DFT results

TiSi2 in Fddd, W migration by the vacancy mechanism, on Ti's site, paired with a vacancy of Ti, axes a < b < c, rich limits set by the pure elements or spontaneous vacancies, ignoring other compounds by optB86b-vdW on r2SCAN geometries (remark: the same calculation in r2SCAN missed its lab check; diffusion in real samples may be far faster) → activation energy of diffusion with equilibrium vacancies, Ti-rich 9.13 eV, activation energy of diffusion with equilibrium vacancies, Si-rich 7.48 eV
silanol-terminated SiO$_{2}$ (α-cristobalite, (101) face) with 4.9 single ≡Si–OH sites per nm², C atom (in C2H6NSi; bonded to 2 H, N and Si) of the adsorbed product of the step O-SiH(NMe2)2* → O-SiH(NMeCH2)* + HNMe2 (earlier: SiH(NMe2)3 binds at O-H and loses NMe2 as HNMe2), adsorbed at an areal density of 0.61/nm² by PBEsol ΔSCF on r2SCAN+rVV10 geometries (remark: not checked against measurements; the product may have lower forms) → C 1s core-electron binding energy shift (ΔCEBE) from C attached to 3 H and one N in gaseous (Me2N)3SiH -0.32 eV
C40 tantalum disilicide in P6$_{4}$22, hexagonal by r2SCAN+rVV10//rev-vdW-DF2 → heat of formation at 298 K from harmonic phonons -0.485 eV/atom
bare Ru(0001), reaction Ru(C6H6)(chd) → Ru(chd)* + C6H6* (Ru(C6H6)(chd) = (benzene)(1,3-cyclohexadiene)ruthenium) at a full inhibitor layer of aniline (bound by aniline → C6H6N* + ½ H2; 1.9 per nm²), 1.57 nm² cell, gas at 10 Pa by transition-state theory on rev-vdW-DF2//r2SCAN+rVV10 (remark: not checked against measurements; from a constrained structure, not a true saddle; the inhibitors move aside, over an unknown barrier; the top may be a constrained point on the way into the layer; with estimated vibrations) → decadic logarithm of the rate coefficient in s⁻¹ for reaction out of the adsorbed state at 250 °C 2.0
reaction Ni(CH2CHCH2)(Cp)* → Ni(Cp)* + CH2CHCH2* on Ni-terminated δ-Ni2Si(100) (axes b < a < c) by rev-vdW-DF2 (remark: this method missed its lab check; the saddle is mainly another motion than the bond's breaking) → barrier height from the adsorbed reactant to the transition state 0.18 eV, E$_{TS}$ − E(gas-phase reactant) -3.07 eV
bilayer of WSSe (S-W-Se from the bottom) on MoSSe (S-Mo-Se from the bottom) in AbA BaB stacking, stacking listed bottom to top, anions in uppercase, layers strained to a common in-plane lattice constant by rev-vdW-DF2 (remark: not checked against measurements) → theoretical bandgap energy 1.10 eV
cluster of 6 Ru atoms on the bare MgO(100) surface, lowest-energy structure found, unreacted with the surface by HSE06+D3(BJ)//r2SCAN+rVV10 (remark: the same calculation in r2SCAN+rVV10 missed its lab check; the program warned about an electronic state) → energy gain per atom on clustering of isolated adatoms (positive if clustering is favourable) 2.08 eV, E$_{b}$ = (E$_{slab}$ + n E$_{atom}$ − E$_{cluster}$/slab)/n 3.38 eV, binding energy relative to separate adsorbed clusters of 4 and 2 atoms (positive if bound) 3.80 eV
amorphous InGaZnO4 of low density (5.53 g/cm³), O atom (bonded to 1 In and 2 Ga; 3.90 Å from the defect) at interstitial H (charge -1; as H on metal; nearest metals Zn at 1.6 Å, Ga at 2.0 Å, Zn at 3.0 Å, Zn at 3.1 Å and In at 3.2 Å) by HSE06 on r2SCAN geometries (remark: such values missed their lab check; a learned potential made the glass; usually not the lowest form at this charge) → NQCC C_Q for ¹⁷O 4.89 MHz
an isolated pair of neutral N and I atoms, lowest electronic state found, relative to the separate atoms by scalar-relativistic Hartree-Fock (remark: not checked against measurements) → interatomic potential at 1.8 Å 0.655 eV, interatomic potential at 2 Å 0.129 eV
beta-Si3N4 in P63/m, vanadium (V, which isn't a vacancy) on Si's site by DFT (r2SCAN) → vanadium Bader net charge at a total defect charge of +1 2.06 e, vanadium Bader net charge at a total defect charge of 0 1.92 e, vanadium Bader net charge at a total defect charge of -1 1.73 e, vanadium Bader net charge at a total defect charge of -2 1.46 e
ruthenium monoaluminide (RuAl) in Pm$\bar{3}$m, cubic, fluorine atom occupying an aluminum lattice site (F$_\text{Al}$) by DFT (PBEsol) (remark: not checked against measurements) → relative formation energy of F (most stable site = 0) under extreme Ru-rich conditions, at which a native defect forms at no energy cost 1.36 eV, relative formation energy of F (most stable site = 0) under extreme Al-rich conditions, at which a native defect forms at no energy cost 3.63 eV, relative formation energy of F (most stable site = 0) at chemical potentials midway between the two limits 2.50 eV
a-Al$_{2}$O$_{3}$ with an OH site density of 7.2 sites/nm², reaction [C6H6N]* + AlMe2(OiPr) → Me* + [C6H6N]AlMe(OiPr) (AlMe2(OiPr) = isopropoxodimethylaluminium) at a full inhibitor layer of aniline (bound by aniline + OH* → C6H6N* + H2O; 4.5 per nm²), slab cell with a surface area of 1.11 nm² by HSE06-D3(BJ)//r2SCAN+rVV10 (remark: not checked against measurements; a higher saddle may lie on the way; an unconfirmed saddle; one patch of a glass that a learned potential made; the slab has a lower form) → TS energy relative to separated reactants 2.25 eV, E$_{a}$ from the adsorbed state 2.80 eV
single W adatom on Pt_1ML/W(110) (pseudomorphic) by transition-state theory on PBEsol with r2SCAN+rVV10's prefactor (remark: not checked against measurements; the added element's arrangement is assumed; the prefactor is assumed, and may be tenfold off) → rate constant k$_{ex}$(25 °C) per path for exchange with a surface atom 21000 s⁻¹, rate constant k$_{ex}$(100 °C) per path for exchange with a surface atom 930000 s⁻¹, rate constant k$_{ex}$(250 °C) per path for exchange with a surface atom 6.9e+07 s⁻¹, rate constant k$_{ex}$(400 °C) per path for exchange with a surface atom 7.6e+08 s⁻¹
Te–Ta pair (neutral atoms, isolated), lowest electronic state found, relative to the separated-atom limit by scalar-relativistic CCSD(T) (remark: not checked against measurements; lacks spin-orbit coupling, which matters here) → interatomic potential at 1.8 Å 7.603 eV, interatomic potential at 2 Å 0.110 eV, interatomic potential at 2.2 Å -2.929 eV
reaction HiPr-amd* → iPr-amd* + H* on Co/Si-terminated CoSi2(110), HiPr-amd: N,N'-diisopropylacetamidine, iPr-amd: N,N'-diisopropylacetamidinate by optB88-vdW//rev-vdW-DF2 (remark: the same calculation in rev-vdW-DF2 missed its lab check) → barrier height from the adsorbed reactant to the transition state 0.77 eV, E$_{TS}$ − E(gas-phase reactant) -1.07 eV
amorphous SrTiO3, reaction Sr-O + H2O → Sr-OH + H-O of one molecule with one Sr-O bond, at one 2.76 Å bond picked for a low transition state, with the attacked Sr bonded to 7 O, and the leaving O to 2 Ti and 2 Sr at angles of 93°, 95° and 135° to the bond, at the transition state by r2SCAN+rVV10 (remark: a learned potential made the glass; other bonds change too; the attacked bond doesn't fully break) → Bader charge on Sr at the site of attack 1.65 e, Bader charge on the leaving O atom -1.37 e, Bader charge q of the O from the incoming molecule -1.35 e, QTAIM charge of the transferred H atom 0.60 e
Mn–As pair (neutral atoms, isolated), lowest state identified, spin-unrestricted SCF by scalar-relativistic CCSD(T) (remark: unlike r2SCAN's) → number of spin-up minus spin-down electrons with the atoms 1.3 Å apart 4, number of spin-up minus spin-down electrons with the atoms 1.4 Å apart 2, number of spin-up minus spin-down electrons with the atoms 1.5 Å apart 2, number of spin-up minus spin-down electrons with the atoms 1.6 Å apart 2
chlorine segregated at the Ir(111)∥N-terminated wz-AlN(000$\bar{1}$) coincidence interface, solute coverage 1 atom per 0.77 nm², 4:3 coincidence cell, 30° rotation, AlN strained 1% and 1% by DFT (PBEsol) (remark: the same calculation in r2SCAN missed its lab check; an idealized interface, with no sites tried inside the AlN; includes a transfer of charge that parted faces wouldn't have) → Rice-Wang change in work of separation per solute atom, solute on the AlN fracture surface (negative if embrittling) -2.78 eV
pristine TiN(100), reaction Ru(dmbd)(CO)3 → Ru(dmbd)(CO)2* + CO* (Ru(dmbd)(CO)3 = tricarbonyl(2,3-dimethylbutadiene)ruthenium) at a full inhibitor layer of butylphosphonic acid (bound by BuPO3H2 → PC4H10O3* + ½ H2; 5.6 per nm²), less one molecule per cell,, 1.78 nm² surface unit cell, gas-phase pressure of 10 Pa by transition-state theory on optB88-vdW//r2SCAN+rVV10 (remark: not checked against measurements; from a constrained structure, not a true saddle; its electronic state is in doubt; the final products' energy is unknown; with estimated vibrations) → log10(net TOF / s⁻¹) at 150 °C, without competing reactions -48.8, log10(net TOF / s⁻¹) at 250 °C, without competing reactions -40.0, log10(net TOF / s⁻¹) at 350 °C, without competing reactions -34.0
N_O in amorphous In-Ga oxide (In:Ga = 3:1) by hybrid DFT (HSE06) (remark: a learned potential made the glass; not checked against measurements, and a related check on crystals missed; a single hole may be bound too weakly) → standard deviation of the ε(+1/0) transition level across defect sites 0.31 eV, standard deviation of the ε(0/-1) transition level across defect sites 0.40 eV, standard deviation of ε(+1/0) − E$_{VBM}$ across sites 0.32 eV, standard deviation of ε(0/-1) − E$_{VBM}$ across sites 0.41 eV
gas-phase dissociative electron attachment e⁻ + Hf(NMe2)2(OH) → Hf(NMe2)2 + OH⁻ by B2GP-PLYP-D3(BJ)//ωB97X-D3(BJ) (remark: not checked against measurements) → E$_{th}$ (thermochemical, 0 K) 3.70 eV
an O vacancy near the interface of amorphous Al2O3 on amorphous InGaZn4O7, 5.2 Å into the amorphous Al2O3 from interface 1, total charge 0, reaction: the O vacancy + H2 → 2 H on its cations by DFT (r2SCAN) (remark: one path at one site in one model; may include a change elsewhere in the stack; not checked against measurements) → final-state energy relative to the isolated neutral site and gas-phase H$_{2}$ -1.00 eV
O at the Σ27 (115)[1-10] symmetric tilt grain boundary in fcc Cu, at interstitial sites, 1.0 atoms nm⁻² of solute by LAK + Landauer transport (remark: the same calculation in r2SCAN missed its lab check on pure metals' clean boundaries; may depend on the cell's size; may not be converged; the boundary changed form in its last relaxation) → ΔRA relative to the clean boundary 0.115 fΩ m², resistance-area product 0.240 fΩ m², mean electron reflection probability 21.3 %, G/A (Landauer) 0.8872 ×10¹⁵ S/m²
fifth transition state in the aqueous cleavage of the Si-O bond of Si(NH2)2(OH)-OSiH3 (a cluster model of silicon oxynitride) by HF with H3O⁺, 3 further explicit waters, etchant at 1 mol/L, its parts already together, associative path; at this point: H transfer by B3LYP-D4/C-PCM → Si–O distance to the leaving group 1.834 Å, absolute value of the imaginary frequency 510 cm-1
B2H6 adsorbed on bare Si0.5Ge0.5(100), with buckled dimers (p(2×2)), coverage 0.82 per nm², intact by rev-vdW-DF2//r2SCAN+rVV10 (remark: the same calculation in r2SCAN+rVV10 missed its lab check; one random arrangement of the alloy) → adsorption energy, negative when adsorption is favourable -0.34 eV
A-type lanthanum(III) oxide, migration of the hydrogen interstitial, path: the lowest for long-range travel within one plane, charge -1 by hybrid DFT (HSE06) (remark: not checked against measurements) → migration barrier 1.23 eV, activation volume for migration (positive when the barrier increases with pressure) 11.6 Å³, ∂E$_{m}$/∂ε$_{biax}$ in the (001) plane, tensile strain positive 51 meV/%, min. dE_m/dε over orientations (uniaxial stress ∥ [100], tensile ε > 0) -97 meV/%, (∂E$_{m}$/∂ε)_max over orientations, uniaxial stress along [100], tension positive 62 meV/%
gas-phase dissociative electron attachment e⁻ + Si2H5(NiPr2) → SiH3SiH2N(CH(CH3)2)CHCH3⁻ (rearranged) + CH3, parent molecule: (diisopropylamino)disilane by r2SCAN-D4//ωB97X-D3(BJ) (remark: not checked against measurements) → E$_{th}$ (thermochemical, 0 K) 1.94 eV
Mn–Lu pair (neutral atoms, isolated), lowest state identified, spin-unrestricted SCF by scalar-relativistic r2SCAN → S² expectation value at an internuclear distance of 0.7 Å 0.00, S² expectation value at an internuclear distance of 0.8 Å 0.00, S² expectation value at an internuclear distance of 0.9 Å 0.00, S² expectation value at an internuclear distance of 1 Å 0.00, S² expectation value at an internuclear distance of 1.1 Å 0.00, S² expectation value at an internuclear distance of 1.2 Å 0.00
gas-phase dissociation Ru(EtCp) → Ru + EtCp by r2SCAN-D4//ωB97X-D3(BJ) (remark: not checked against measurements; an atom's spin-orbit lowering may be too small) → BDE(0 K) 3.09 eV
gas-phase dissociation NiCl2(thf) → NiCl(thf) + Cl, thf: tetrahydrofuran by ωB97M-V//ωB97X-D3(BJ) (remark: not checked against measurements) → BDE(0 K) 3.37 eV
amorphous mixed oxide of indium, gallium and zinc in the atomic proportions 1:3:2, O atom (bonded to 3 Ga and 1 Zn; 3.20 Å from the defect) at an O vacancy (charge 0; the missing O was bonded to 1 Ga and 3 Zn; nearest metals Zn at 1.4 Å, Ga at 1.6 Å, Zn at 2.0 Å, Zn at 2.0 Å and Ga at 3.1 Å) by DFT (r2SCAN) (remark: such values missed their lab check; a learned potential made the glass) → NQCC C_Q for ¹⁷O -2.34 MHz, quadrupolar asymmetry 0.57
Sr-doped antipolar orthorhombic Pbca ZrO$_{2}$ with 3.12% Sr on the cation sites and 1.56% charge-compensating O vacancies on the O sites, polar-phase (111) in-plane lattice, ε$_{∥}$ = 0%, this phase in its lowest-energy epitaxial orientation, single quasirandom Zr$_{31}$SrO$_{63}$ supercell by r2SCAN+rVV10 (remark: not checked against measurements) → minimum pseudocubic lattice parameter 5.052 Å, intermediate pseudo-cubic cell parameter 5.111 Å, max(a$_{pc}$, b$_{pc}$, c$_{pc}$) 5.277 Å